Relaxed structures from a DFT study of these cases:
- HfCl4 adsorbed on a full inhibitor layer of pinacolborane (bound by HBpin → BC6H12O2* + ½ H2; 2.7 per nm²) on bare Cu(111)
- the reaction [C6H12BO2]* + HfCl4 → Cl* + [C6H12BO2]HfCl3* at a full inhibitor layer of pinacolborane (bound by HBpin → BC6H12O2* + ½ H2; 2.7 per nm²) on bare Cu(111)
- HfCl4 adsorbed on a full inhibitor layer of pinacolborane (bound by HBpin → BC6H12O2* + ½ H2; 2.7 per nm²), less one molecule per cell, on bare Cu(111)
- the reaction HfCl4 → HfCl3* + Cl* at a full inhibitor layer of pinacolborane (bound by HBpin → BC6H12O2* + ½ H2; 2.7 per nm²), less one molecule per cell, on bare Cu(111)

They can include metastable forms and reference structures, such as a clean host or a free molecule. Learned potentials proposed many of the starting structures, and made any amorphous part.

A slab (B4C24Cl4Cu108H48HfO8), relaxed in r2SCAN+rVV10 with the first 54 atoms held:
197
Lattice="13.0813 0 0 -6.5407 11.3288 0 0 0 30" pbc="T T F"
Cu 2.907 0 6
Cu 7.267 0 6
Cu 11.628 0 6
Cu 0.727 1.259 6
Cu 5.087 1.259 6
Cu 9.448 1.259 6
Cu -1.454 2.518 6
Cu 2.907 2.518 6
Cu 7.267 2.518 6
Cu 0.727 3.776 6
Cu 5.087 3.776 6
Cu 9.448 3.776 6
Cu -1.454 5.035 6
Cu 2.907 5.035 6
Cu 7.267 5.035 6
Cu -3.634 6.294 6
Cu 0.727 6.294 6
Cu 5.087 6.294 6
Cu -1.454 7.553 6
Cu 2.907 7.553 6
Cu 7.267 7.553 6
Cu -3.634 8.811 6
Cu 0.727 8.811 6
Cu 5.087 8.811 6
Cu -5.814 10.07 6
Cu -1.453 10.07 6
Cu 2.907 10.07 6
Cu 1.454 0 8.056
Cu 5.814 0 8.056
Cu 10.174 0 8.056
Cu -0.727 1.259 8.056
Cu 3.634 1.259 8.056
Cu 7.994 1.259 8.056
Cu 1.454 2.518 8.056
Cu 5.814 2.518 8.056
Cu 10.174 2.518 8.056
Cu -0.727 3.776 8.056
Cu 3.634 3.776 8.056
Cu 7.994 3.776 8.056
Cu -2.907 5.035 8.056
Cu 1.454 5.035 8.056
Cu 5.814 5.035 8.056
Cu -0.727 6.294 8.056
Cu 3.634 6.294 8.056
Cu 7.994 6.294 8.056
Cu -2.907 7.553 8.056
Cu 1.454 7.553 8.056
Cu 5.814 7.553 8.056
Cu -5.087 8.811 8.056
Cu -0.727 8.811 8.056
Cu 3.634 8.811 8.056
Cu -2.907 10.07 8.056
Cu 1.454 10.07 8.056
Cu 5.814 10.07 8.056
Cu 2.156 1.243 10.104
Cu 6.528 1.247 10.111
Cu 10.897 1.244 10.103
Cu -0.004 2.504 10.084
Cu 4.359 2.497 10.114
Cu 8.7 2.505 10.091
Cu 2.166 3.774 10.12
Cu 6.523 3.769 10.106
Cu 10.897 3.758 10.074
Cu -0.005 5.008 10.09
Cu 4.355 5.031 10.14
Cu 8.683 5.022 10.096
Cu -2.184 6.278 10.081
Cu 2.18 6.27 10.092
Cu 0.002 7.537 10.076
Cu 4.356 7.521 10.093
Cu 8.712 7.541 10.089
Cu -2.166 8.819 10.115
Cu 2.188 8.784 10.099
Cu 6.56 8.785 10.11
Cu -4.364 10.055 10.091
Cu -0.007 10.057 10.092
Cu 4.355 10.065 10.081
Cu -2.185 11.315 10.088
Cu 2.157 11.31 10.101
Cu 6.525 11.316 10.136
Cu 6.498 6.278 10.178
Cu 2.904 0.016 12.109
Cu 9.423 1.235 12.106
Cu 2.876 2.517 12.112
Cu 7.288 2.467 12.143
Cu 11.618 2.518 12.143
Cu 9.471 3.735 12.087
Cu 5.015 3.759 12.135
Cu -1.446 5.02 12.109
Cu 9.467 6.219 12.073
Cu 0.706 6.269 12.113
Cu -1.423 7.544 12.095
Cu 2.874 7.524 12.131
Cu -3.581 8.82 12.082
Cu 0.714 8.779 12.108
Cu 5.099 8.786 12.052
Cu 2.866 10.042 12.097
Cu 7.277 10.05 12.138
Cu 5.078 1.212 12.17
Cu 0.718 1.275 12.171
Cu 0.686 3.765 12.185
Cu 2.864 5.033 12.194
Cu 7.283 5.03 12.18
Cu 7.287 7.51 12.24
Cu -1.444 10.107 12.245
Cu 0.709 11.295 12.182
Cu 5.045 11.327 12.161
Cu 5 6.324 12.414
B 8.344 7.028 13.906
B -0.787 2.47 14.031
Cl 6.437 3.716 13.952
O -3.382 7.235 14.15
B -1.02 11.12 14.058
B 4.11 6.326 14.252
Cl -5.054 10.116 14.371
Cl 4.681 10.322 14.372
O 0.024 1.471 14.547
H 1.731 7.386 14.472
H 9.22 4.51 14.627
Hf 6.25 8.368 14.59
O 4.927 0.858 14.721
H 2.171 9.049 14.876
O -0.22 10.392 14.931
O -1.291 3.264 15.046
H -1.656 5.394 15.04
O 4.329 7.525 15.041
H 7.79 1.308 15.091
O 3.4 5.464 15.062
O 7.729 6.655 15.126
H -0.972 7.028 15.142
H 2.319 2.082 15.302
H 1.42 3.59 15.346
C 1.993 8.058 15.294
C -1.691 6.333 15.587
C -3.048 6.991 15.559
C 9.001 4.673 15.685
H -2.277 8.952 15.657
H 2.085 11.214 15.718
C 7.84 0.611 15.932
H 10.801 0.924 15.89
C 0.309 1.82 15.944
C 1.578 2.648 15.872
H 8.098 4.123 15.943
C 8.837 6.132 16.033
H 1.131 8.127 15.955
C 5.289 0.809 16.144
H 1.071 5.701 16.133
C 3.218 7.579 16.051
C -0.013 11.201 16.133
C -2.957 8.334 16.243
C -0.972 2.602 16.31
H 6.451 2.657 16.26
H 9.837 4.275 16.252
H -3.921 8.828 16.328
H 4.707 2.837 16.355
C 3.171 6.087 16.378
H -2.826 10.675 16.448
H 1.404 0.082 16.604
C 10.934 1.695 16.646
H -1.393 6.152 16.621
C 5.547 2.211 16.656
H 10.029 2.299 16.677
H 6.202 11.241 16.702
C 0.482 0.61 16.821
H 8.116 1.161 16.833
C 4.09 0.258 16.898
H 3.297 0.998 16.871
H 1.987 2.845 16.865
C 1.818 5.709 16.926
H 3.618 9.509 16.917
H 5.259 5.984 16.968
Cl 6.547 8.724 16.973
H -0.135 4.416 17.133
H -2.54 8.212 17.246
C 3.475 8.476 17.236
H 4.291 4.549 17.343
C 4.283 5.636 17.309
H 1.023 9.759 17.336
C -0.783 3.602 17.428
H 1.855 4.735 17.398
H -0.741 9.594 17.394
C 0.082 10.304 17.351
C 8.496 6.261 17.498
H 11.062 1.219 17.62
H 5.603 2.198 17.749
H -1.742 4.016 17.745
H 7.557 5.747 17.709
H 1.511 6.434 17.684
H 8.417 7.285 17.841
H 4.327 8.176 17.831
H 4.333 0.069 17.945
H 0.514 0.931 17.867
H 2.581 8.437 17.862
H 9.285 5.755 18.061
H -0.343 3.098 18.293
H 4.114 6.006 18.322
H 0.067 10.912 18.26

A slab (B4C24Cu108H48O8), relaxed in r2SCAN+rVV10 with the first 54 atoms held:
192
Lattice="13.0813 0 0 -6.5407 11.3288 0 0 0 25" pbc="T T F"
Cu 2.907 0 6
Cu 7.267 0 6
Cu 11.628 0 6
Cu 0.727 1.259 6
Cu 5.087 1.259 6
Cu 9.448 1.259 6
Cu -1.454 2.518 6
Cu 2.907 2.518 6
Cu 7.267 2.518 6
Cu 0.727 3.776 6
Cu 5.087 3.776 6
Cu 9.448 3.776 6
Cu -1.454 5.035 6
Cu 2.907 5.035 6
Cu 7.267 5.035 6
Cu -3.634 6.294 6
Cu 0.727 6.294 6
Cu 5.087 6.294 6
Cu -1.454 7.553 6
Cu 2.907 7.553 6
Cu 7.267 7.553 6
Cu -3.634 8.811 6
Cu 0.727 8.811 6
Cu 5.087 8.811 6
Cu -5.814 10.07 6
Cu -1.453 10.07 6
Cu 2.907 10.07 6
Cu 1.454 0 8.056
Cu 5.814 0 8.056
Cu 10.174 0 8.056
Cu -0.727 1.259 8.056
Cu 3.634 1.259 8.056
Cu 7.994 1.259 8.056
Cu 1.454 2.518 8.056
Cu 5.814 2.518 8.056
Cu 10.174 2.518 8.056
Cu -0.727 3.776 8.056
Cu 3.634 3.776 8.056
Cu 7.994 3.776 8.056
Cu -2.907 5.035 8.056
Cu 1.454 5.035 8.056
Cu 5.814 5.035 8.056
Cu -0.727 6.294 8.056
Cu 3.634 6.294 8.056
Cu 7.994 6.294 8.056
Cu -2.907 7.553 8.056
Cu 1.454 7.553 8.056
Cu 5.814 7.553 8.056
Cu -5.087 8.811 8.056
Cu -0.727 8.811 8.056
Cu 3.634 8.811 8.056
Cu -2.907 10.07 8.056
Cu 1.454 10.07 8.056
Cu 5.814 10.07 8.056
Cu 2.165 1.242 10.106
Cu 6.531 1.242 10.1
Cu 10.897 1.255 10.086
Cu -0.006 2.497 10.107
Cu 4.361 2.495 10.109
Cu 8.723 2.506 10.091
Cu 2.175 3.782 10.116
Cu 6.531 3.767 10.089
Cu 10.9 3.756 10.103
Cu -0.012 5.018 10.094
Cu 4.351 5.012 10.068
Cu 8.717 5.032 10.09
Cu -2.19 6.291 10.101
Cu 2.176 6.285 10.097
Cu 6.527 6.283 10.121
Cu -0.027 7.54 10.108
Cu 4.351 7.531 10.107
Cu 8.71 7.547 10.065
Cu 2.175 8.794 10.1
Cu 6.541 8.791 10.1
Cu -4.357 10.038 10.112
Cu -0.017 10.062 10.096
Cu 4.36 10.068 10.094
Cu -2.182 11.313 10.098
Cu 2.155 11.322 10.105
Cu 6.535 11.325 10.112
Cu -2.179 8.82 10.159
Cu 11.591 0 12.145
Cu 9.436 1.259 12.127
Cu 2.914 2.509 12.101
Cu 7.268 2.514 12.108
Cu 5.093 3.742 12.133
Cu 0.718 3.78 12.136
Cu 9.425 3.78 12.118
Cu -1.465 5.012 12.124
Cu 7.256 5 12.132
Cu 0.711 6.265 12.118
Cu 9.397 6.293 12.105
Cu 2.864 7.572 12.144
Cu 0.711 8.795 12.104
Cu 5.093 8.818 12.109
Cu 7.259 10.034 12.12
Cu 2.898 10.077 12.103
Cu -3.636 11.277 12.111
Cu 0.774 1.236 12.161
Cu 5.088 1.243 12.174
Cu 11.595 2.511 12.184
Cu 2.928 5.042 12.187
Cu 5.073 6.212 12.169
Cu -1.437 7.544 12.186
Cu 7.235 7.522 12.166
Cu -3.654 8.752 12.218
Cu 0.716 11.318 12.17
Cu -1.445 10.096 12.29
B 3.735 6.052 13.892
B -3.584 7.467 13.912
B -0.91 2.013 14.026
B -0.807 11.206 13.977
O 0.183 1.152 14.225
O 3.625 7.416 14.23
O -2.35 7.077 14.439
H 7.892 2.053 14.529
O 4.933 0.763 14.686
O 0.337 10.896 14.708
H 2.554 2.103 14.863
O 8.538 7.52 14.91
H 6.105 3.113 15.017
O 3.639 5.284 15.034
H 1.377 8.552 14.988
H 1.342 3.359 15.148
H 9.146 4.903 15.117
H 1.191 6.795 15.068
H 9.042 0.896 15.182
O -1.346 2.494 15.238
C 8.145 1.471 15.42
H -4.383 11.118 15.447
C 1.747 2.419 15.531
C 0.685 1.334 15.588
C 3.156 7.526 15.609
C 1.645 7.66 15.56
H 3.421 9.632 15.633
C 7.027 0.516 15.811
C 5.609 1.19 15.912
C 5.634 2.707 15.914
H 4.615 3.092 15.943
H -1.813 4.993 15.938
H 7.608 5.319 15.873
H 5.733 6.664 15.904
C -2.459 7.06 15.893
H -5.983 10.521 15.89
H 4.892 11.273 15.89
C 1.265 0.008 16.037
C 8.69 5.383 15.987
H -0.983 8.605 15.957
H -2.638 9.207 15.981
C 9.095 6.849 16.083
H 4.878 8.746 16.085
H 8.383 2.168 16.226
C 3.649 6.172 16.196
C 3.794 8.769 16.188
C -0.621 1.792 16.303
H -0.546 6.176 16.272
C -1.598 5.939 16.433
C -1.979 8.424 16.361
H 2.172 2.605 16.519
H 1.23 7.761 16.566
C 11.589 0.623 16.728
C 5.087 6.246 16.679
H 6.175 3.074 16.791
H 8.984 4.832 16.884
H 5.437 5.242 16.915
H 1.752 5.383 16.868
H 1.88 10.621 16.877
H 3.774 1.131 16.999
C 0.901 11.066 17.047
H 1.551 0.048 17.092
C 4.769 0.698 17.08
H 10.619 1 17.053
H 0.096 3.661 17.125
H -1.871 10.943 17.081
H 3.535 8.895 17.242
C 2.749 5.58 17.259
C 8.53 7.498 17.329
H -4.399 8.576 17.315
H 0.197 10.269 17.283
H 7.46 7.302 17.395
C -0.404 2.752 17.453
H -1.757 5.822 17.509
H -1.939 8.485 17.452
H 12.041 0.067 17.551
H 3.171 4.639 17.616
H 5.166 6.861 17.578
H 7.52 0.404 17.909
H -1.367 3.027 17.886
H 5.203 1.013 18.032
H 2.665 6.26 18.11
H 0.199 2.279 18.231
H -4.074 7.086 18.221

A slab (B3C18Cl4Cu108H36HfO6), relaxed in r2SCAN+rVV10 with the first 54 atoms held:
176
Lattice="13.0813 0 0 -6.5407 11.3288 0 0 0 25" pbc="T T F"
Cu 2.907 0 6
Cu 7.267 0 6
Cu 11.628 0 6
Cu 0.727 1.259 6
Cu 5.087 1.259 6
Cu 9.448 1.259 6
Cu -1.454 2.518 6
Cu 2.907 2.518 6
Cu 7.267 2.518 6
Cu 0.727 3.776 6
Cu 5.087 3.776 6
Cu 9.448 3.776 6
Cu -1.454 5.035 6
Cu 2.907 5.035 6
Cu 7.267 5.035 6
Cu -3.634 6.294 6
Cu 0.727 6.294 6
Cu 5.087 6.294 6
Cu -1.454 7.553 6
Cu 2.907 7.553 6
Cu 7.267 7.553 6
Cu -3.634 8.811 6
Cu 0.727 8.811 6
Cu 5.087 8.811 6
Cu -5.814 10.07 6
Cu -1.453 10.07 6
Cu 2.907 10.07 6
Cu 1.454 0 8.056
Cu 5.814 0 8.056
Cu 10.174 0 8.056
Cu -0.727 1.259 8.056
Cu 3.634 1.259 8.056
Cu 7.994 1.259 8.056
Cu 1.454 2.518 8.056
Cu 5.814 2.518 8.056
Cu 10.174 2.518 8.056
Cu -0.727 3.776 8.056
Cu 3.634 3.776 8.056
Cu 7.994 3.776 8.056
Cu -2.907 5.035 8.056
Cu 1.454 5.035 8.056
Cu 5.814 5.035 8.056
Cu -0.727 6.294 8.056
Cu 3.634 6.294 8.056
Cu 7.994 6.294 8.056
Cu -2.907 7.553 8.056
Cu 1.454 7.553 8.056
Cu 5.814 7.553 8.056
Cu -5.087 8.811 8.056
Cu -0.727 8.811 8.056
Cu 3.634 8.811 8.056
Cu -2.907 10.07 8.056
Cu 1.454 10.07 8.056
Cu 5.814 10.07 8.056
Cu 2.179 1.235 10.088
Cu 6.538 1.233 10.099
Cu 10.884 1.248 10.102
Cu 0 2.497 10.084
Cu 4.345 2.512 10.138
Cu 8.717 2.503 10.113
Cu -2.181 3.78 10.109
Cu 2.182 3.755 10.111
Cu 6.519 3.761 10.113
Cu -0.018 5.023 10.11
Cu 4.357 5.008 10.085
Cu 8.723 5.037 10.112
Cu -2.188 6.274 10.085
Cu 2.187 6.275 10.098
Cu 6.555 6.292 10.078
Cu -0.015 7.546 10.114
Cu 4.348 7.547 10.061
Cu 8.704 7.523 10.143
Cu -2.192 8.787 10.086
Cu 2.165 8.797 10.095
Cu 6.535 8.782 10.12
Cu -4.368 10.058 10.112
Cu -0.009 10.06 10.081
Cu 4.338 10.057 10.104
Cu -2.199 11.317 10.108
Cu 2.175 11.327 10.096
Cu 6.54 11.326 10.088
Cu 5.092 6.31 12.034
Cu 5.1 1.226 12.114
Cu -1.448 2.508 12.104
Cu 7.259 2.497 12.125
Cu 0.72 3.771 12.111
Cu 9.431 3.773 12.12
Cu 2.9 5.028 12.142
Cu 7.264 5.033 12.13
Cu 0.749 6.295 12.112
Cu -1.475 7.531 12.146
Cu 2.923 7.532 12.144
Cu -3.642 8.8 12.115
Cu 5.043 8.801 12.126
Cu -1.468 10.037 12.102
Cu 2.852 10.035 12.14
Cu 7.238 10.056 12.106
Cu 5.101 11.31 12.093
Cu 0.714 1.266 12.173
Cu 9.479 1.275 12.175
Cu 2.852 2.456 12.178
Cu 5.091 3.76 12.21
Cu -1.432 5.008 12.191
Cu -3.583 6.28 12.244
Cu 0.714 8.789 12.151
Cu -3.624 11.299 12.187
Cu 0.698 11.276 12.164
Cu 7.256 7.532 12.261
B -2.292 6.454 13.94
B 1.703 1.203 13.966
B 1.607 11.043 13.959
O 9.219 0.589 14.197
Cl 4.118 4.031 14.419
O -4.345 11.29 14.38
O -1.68 5.308 14.458
Hf 5.74 5.943 14.528
H 0.529 6.887 14.541
H 0.933 5.164 14.738
Cl 7.221 7.878 14.703
H 5.088 10.998 14.702
O -2.291 7.47 14.867
H 3.927 9.682 14.933
H 4.465 1.27 14.959
O 1.65 2.086 15.015
H -1.83 10.842 15.017
O 1.216 10.446 15.128
C 0.496 6.036 15.232
C 4.314 10.605 15.37
C 9.759 0.314 15.537
C 4.264 0.365 15.538
H 11.14 1.938 15.455
Cl 7.307 4.489 15.535
C 2.778 0.125 15.722
C -0.926 5.71 15.659
H 7.326 1.574 16.043
H 9.541 2.403 16.046
Cl 4.177 6.973 15.976
H -0.178 8.454 16.049
H -3.493 9.358 15.96
C 10.298 1.619 16.074
H -0.351 3.725 16.15
H 1.126 6.281 16.09
C -1.74 6.951 16.129
C 1.949 11.079 16.239
H 0.084 0.362 16.272
C 1.998 1.367 16.251
H 4.778 10.356 16.327
H 4.752 0.463 16.507
H 9.549 5.806 16.55
H -5.055 9.921 16.549
C -3.998 10.17 16.483
C -0.914 4.537 16.612
H 3.715 2.63 16.674
C 7.597 0.841 16.804
H -1.92 4.188 16.837
C -0.892 8.037 16.759
H 2.715 9.146 16.848
C 0.687 0.993 16.922
C -2.924 6.585 17.009
H 10.655 1.498 17.1
H 0.126 1.9 17.142
C 2.799 2.288 17.147
H -3.554 7.463 17.149
H -1.529 8.847 17.117
H 6.687 0.382 17.186
C 2.234 10.02 17.283
H 2.197 3.164 17.396
H -0.416 4.813 17.545
H -3.588 10.25 17.493
H 8.089 1.359 17.629
H -0.344 7.634 17.615
H 1.3 9.707 17.75
H 0.864 0.464 17.86
H -2.586 6.243 17.99
H 3.051 1.772 18.077
H 2.883 10.426 18.063

A slab (B3C18Cl4Cu108H36HfO6), relaxed in r2SCAN+rVV10 with the first 54 atoms held:
176
Lattice="13.0813 0 0 -6.5407 11.3288 0 0 0 25" pbc="T T F"
Cu 2.907 0 6
Cu 7.267 0 6
Cu 11.628 0 6
Cu 0.727 1.259 6
Cu 5.087 1.259 6
Cu 9.448 1.259 6
Cu -1.454 2.518 6
Cu 2.907 2.518 6
Cu 7.267 2.518 6
Cu 0.727 3.776 6
Cu 5.087 3.776 6
Cu 9.448 3.776 6
Cu -1.454 5.035 6
Cu 2.907 5.035 6
Cu 7.267 5.035 6
Cu -3.634 6.294 6
Cu 0.727 6.294 6
Cu 5.087 6.294 6
Cu -1.454 7.553 6
Cu 2.907 7.553 6
Cu 7.267 7.553 6
Cu -3.634 8.811 6
Cu 0.727 8.811 6
Cu 5.087 8.811 6
Cu -5.814 10.07 6
Cu -1.453 10.07 6
Cu 2.907 10.07 6
Cu 1.454 0 8.056
Cu 5.814 0 8.056
Cu 10.174 0 8.056
Cu -0.727 1.259 8.056
Cu 3.634 1.259 8.056
Cu 7.994 1.259 8.056
Cu 1.454 2.518 8.056
Cu 5.814 2.518 8.056
Cu 10.174 2.518 8.056
Cu -0.727 3.776 8.056
Cu 3.634 3.776 8.056
Cu 7.994 3.776 8.056
Cu -2.907 5.035 8.056
Cu 1.454 5.035 8.056
Cu 5.814 5.035 8.056
Cu -0.727 6.294 8.056
Cu 3.634 6.294 8.056
Cu 7.994 6.294 8.056
Cu -2.907 7.553 8.056
Cu 1.454 7.553 8.056
Cu 5.814 7.553 8.056
Cu -5.087 8.811 8.056
Cu -0.727 8.811 8.056
Cu 3.634 8.811 8.056
Cu -2.907 10.07 8.056
Cu 1.454 10.07 8.056
Cu 5.814 10.07 8.056
Cu 2.171 1.241 10.095
Cu 6.522 1.248 10.062
Cu 10.879 1.241 10.107
Cu 0.002 2.494 10.109
Cu 4.361 2.507 10.1
Cu 8.703 2.493 10.11
Cu -2.179 3.775 10.092
Cu 2.173 3.771 10.099
Cu 6.541 3.773 10.148
Cu 0 5.011 10.062
Cu 4.349 5.014 10.058
Cu 8.696 5.021 10.112
Cu -2.181 6.279 10.097
Cu 2.175 6.291 10.148
Cu 6.547 6.273 10.076
Cu -0.011 7.523 10.11
Cu 4.337 7.549 10.073
Cu 8.705 7.54 10.097
Cu -2.183 8.783 10.107
Cu 2.18 8.784 10.112
Cu 6.544 8.816 10.107
Cu 4.358 10.049 10.098
Cu -4.369 10.06 10.084
Cu -0.002 10.069 10.089
Cu -2.199 11.319 10.111
Cu 2.169 11.321 10.097
Cu 6.537 11.312 10.084
Cu 5.067 6.271 12.015
Cu 7.23 0 12.14
Cu 5.06 1.25 12.145
Cu 2.9 2.502 12.117
Cu 11.635 2.495 12.099
Cu 0.734 3.74 12.139
Cu 5.051 3.772 12.149
Cu 9.454 3.771 12.09
Cu 9.437 6.276 12.104
Cu 7.236 7.544 12.133
Cu -3.665 8.784 12.104
Cu 0.715 8.812 12.087
Cu 5.097 8.778 12.135
Cu -1.476 10.063 12.099
Cu 2.898 10.053 12.105
Cu 5.081 11.285 12.106
Cu 0.721 1.226 12.165
Cu 9.486 1.24 12.172
Cu 7.208 2.457 12.151
Cu -1.433 5.007 12.15
Cu 2.923 5 12.151
Cu 7.249 5.014 12.249
Cu 0.699 6.202 12.156
Cu 2.894 7.526 12.248
Cu -1.489 7.572 12.172
Cu -5.808 10.067 12.211
Cu -3.651 11.315 12.168
B 7.597 0.926 13.927
B -0.771 5.832 13.925
B -5.215 11.093 13.932
O 8.803 1.584 14.211
O -0.838 7.199 14.231
Hf 5.126 6.54 14.546
Cl 2.956 7.773 14.643
O -4.042 10.849 14.622
O 0.441 0.517 14.677
H 1.964 2.692 14.734
Cl 7.312 5.347 14.667
H -3.11 8.338 14.907
H 10.97 0.305 14.974
H -3.282 6.576 15.012
O 7.005 0.483 15.077
O -0.889 5.077 15.062
H 3.038 10.546 15.13
H 3.83 1.736 15.249
H 0.388 3.007 15.459
C -2.855 7.455 15.5
C 10.084 0.079 15.572
C 9.171 1.29 15.61
C 1.348 2.516 15.62
H 10.81 2.672 15.604
C -1.346 7.333 15.611
Cl 4.135 4.768 15.741
Cl 6.111 8.371 15.666
H -1.051 9.454 15.654
C 2.454 0.189 15.93
C 1.127 1.036 15.866
H 6.995 3.006 15.905
H 4.586 0.343 16.012
H 9.258 3.404 16.013
H 1.242 6.364 15.996
C 3.723 1.008 16.054
C 9.873 2.515 16.145
H 0.374 8.526 16.12
C 7.766 1.004 16.225
C -0.881 5.979 16.227
C -0.711 8.57 16.199
H 1.845 2.986 16.471
H -3.323 7.561 16.48
H 3.878 11.132 16.574
C 7.047 2.257 16.695
C 0.544 6.004 16.751
H -4.925 9.729 16.837
H -0.692 1.446 16.909
H -2.824 5.269 16.881
H -3.166 9.866 16.918
H 1.63 10.329 16.949
H 3.739 1.543 17.007
H 6.029 1.999 16.981
H 0.837 4.992 17.028
C -4.098 10.423 16.984
C 0.202 0.84 17.053
H 10.1 2.396 17.207
H 6.441 11.127 17.161
C -1.821 5.421 17.274
H -0.985 8.682 17.252
C 1.229 11.275 17.309
H 7.547 2.695 17.561
H -1.437 4.463 17.629
H 0.624 6.64 17.636
H 0.207 11.11 17.656
H 0.689 1.168 17.974
H -4.167 10.852 17.986
H -1.877 6.102 18.126
H 8.369 0.281 18.159

A slab (B3C18Cu108H36O6), relaxed in r2SCAN+rVV10 with the first 54 atoms held:
171
Lattice="13.0813 0 0 -6.5407 11.3288 0 0 0 25" pbc="T T F"
Cu 2.907 0 6
Cu 7.267 0 6
Cu 11.628 0 6
Cu 0.727 1.259 6
Cu 5.087 1.259 6
Cu 9.448 1.259 6
Cu -1.454 2.518 6
Cu 2.907 2.518 6
Cu 7.267 2.518 6
Cu 0.727 3.776 6
Cu 5.087 3.776 6
Cu 9.448 3.776 6
Cu -1.454 5.035 6
Cu 2.907 5.035 6
Cu 7.267 5.035 6
Cu -3.634 6.294 6
Cu 0.727 6.294 6
Cu 5.087 6.294 6
Cu -1.454 7.553 6
Cu 2.907 7.553 6
Cu 7.267 7.553 6
Cu -3.634 8.811 6
Cu 0.727 8.811 6
Cu 5.087 8.811 6
Cu -5.814 10.07 6
Cu -1.453 10.07 6
Cu 2.907 10.07 6
Cu 1.454 0 8.056
Cu 5.814 0 8.056
Cu 10.174 0 8.056
Cu -0.727 1.259 8.056
Cu 3.634 1.259 8.056
Cu 7.994 1.259 8.056
Cu 1.454 2.518 8.056
Cu 5.814 2.518 8.056
Cu 10.174 2.518 8.056
Cu -0.727 3.776 8.056
Cu 3.634 3.776 8.056
Cu 7.994 3.776 8.056
Cu -2.907 5.035 8.056
Cu 1.454 5.035 8.056
Cu 5.814 5.035 8.056
Cu -0.727 6.294 8.056
Cu 3.634 6.294 8.056
Cu 7.994 6.294 8.056
Cu -2.907 7.553 8.056
Cu 1.454 7.553 8.056
Cu 5.814 7.553 8.056
Cu -5.087 8.811 8.056
Cu -0.727 8.811 8.056
Cu 3.634 8.811 8.056
Cu -2.907 10.07 8.056
Cu 1.454 10.07 8.056
Cu 5.814 10.07 8.056
Cu 2.168 1.246 10.102
Cu 6.526 1.241 10.066
Cu 10.882 1.241 10.111
Cu 0.003 2.499 10.121
Cu 4.36 2.506 10.102
Cu 8.707 2.492 10.114
Cu 2.17 3.771 10.105
Cu 6.537 3.756 10.106
Cu 10.899 3.773 10.099
Cu -0.009 5.017 10.063
Cu 4.356 5.026 10.095
Cu 8.711 5.02 10.092
Cu -2.183 6.28 10.114
Cu 2.166 6.281 10.105
Cu 6.529 6.282 10.097
Cu -0.016 7.531 10.113
Cu 4.359 7.537 10.098
Cu 8.708 7.538 10.102
Cu -2.187 8.788 10.115
Cu 2.175 8.796 10.091
Cu 6.545 8.815 10.123
Cu -4.368 10.053 10.074
Cu -0.002 10.068 10.099
Cu 4.356 10.051 10.096
Cu -2.197 11.32 10.11
Cu 2.173 11.318 10.11
Cu 6.543 11.317 10.103
Cu 2.911 2.519 12.121
Cu 7.196 2.478 12.142
Cu 11.623 2.494 12.113
Cu 5.07 3.776 12.142
Cu 9.443 3.78 12.112
Cu 2.916 5.024 12.143
Cu 7.25 5.004 12.138
Cu 0.73 6.231 12.139
Cu 5.08 6.28 12.148
Cu 9.417 6.263 12.133
Cu 2.896 7.528 12.137
Cu 7.248 7.519 12.142
Cu -3.662 8.778 12.126
Cu 0.736 8.816 12.107
Cu 5.083 8.786 12.143
Cu 2.903 10.029 12.134
Cu -1.473 10.065 12.113
Cu 5.08 11.284 12.116
Cu 7.235 0.004 12.163
Cu 5.054 1.243 12.151
Cu 9.483 1.23 12.178
Cu 0.722 1.262 12.191
Cu 0.728 3.768 12.152
Cu -1.432 4.995 12.168
Cu -1.491 7.58 12.177
Cu -5.798 10.053 12.208
Cu -3.668 11.299 12.153
B 7.476 1.09 13.904
B -0.609 5.71 13.912
B -5.035 11.012 13.916
O 8.726 1.639 14.238
O -0.87 7.06 14.207
O 0.76 0.717 14.496
H 3.203 1.826 14.828
O -4.193 10.44 14.85
O 6.752 0.831 15.043
H 1.892 3.002 15.023
O -0.332 5.021 15.07
H 10.625 0.267 15.312
H 1.704 6.732 15.27
H -2.997 7.908 15.428
C 2.407 2.163 15.499
H 6.974 3.451 15.465
H 2.589 10.686 15.542
H 0.587 8.715 15.648
H -1.048 9.365 15.562
C 8.927 1.513 15.682
H 10.705 2.704 15.652
H -2.875 6.162 15.692
C -0.984 7.224 15.657
C 1.395 1.059 15.773
C 9.7 0.22 15.893
H 9.232 3.647 15.872
C -2.467 7.132 15.984
C -0.431 8.586 16.015
C 9.728 2.714 16.139
C -0.145 6.002 16.145
C 7.447 1.454 16.173
C 1.349 6.289 16.204
C -4.494 11.027 16.156
H 4.11 0.315 16.329
H -0.08 2.496 16.333
C 6.817 2.829 16.35
H 6.687 9.993 16.287
H 2.861 2.518 16.427
H 1.881 5.348 16.35
H 5.742 2.705 16.484
C 0.32 1.556 16.715
H 12.587 0.841 16.809
C -5.46 10.074 16.845
H 9.955 0.074 16.945
H -5.004 9.084 16.887
C -3.195 11.148 16.927
H 1.594 6.96 17.03
H -2.645 7.285 17.052
H -0.439 8.729 17.099
H 9.881 2.686 17.221
H 7.22 3.345 17.224
H -2.829 10.154 17.189
H 1.002 10.895 17.225
H -1.651 5.018 17.344
C 7.231 0.595 17.401
C -0.633 5.391 17.441
H 6.173 0.593 17.667
H 0.743 1.74 17.707
H 0.015 4.559 17.723
H 3.194 0.382 17.852
H -5.681 10.4 17.864
H 7.794 0.994 18.248
H -0.604 6.132 18.244
